Simulation summary

Cs5Ag3Cl4 (P-3m1, trigonal); vdW-DF3-opt2; magnetic moment per atom: 0.00 μ_B/atom
SnF3 (R-3, rhombohedral); r²SCAN+rVV10 with independent particles and HSE06's gap, at long wavelengths; long-wavelength birefringence in the independent-particle approximation: 0.024; static refractive index in the independent-particle approximation: 1.65
NaZn4P3 (R-3m, rhombohedral); rev-vdW-DF2; magnetic moment per atom: 0.00 μ_B/atom
SrPd2H2 (I-4m2, tetragonal); GGA-PBEsol; crystal density: 7.50 g/cm3; electronic density of states at the Fermi level N(EF): 0.29 per eV per atom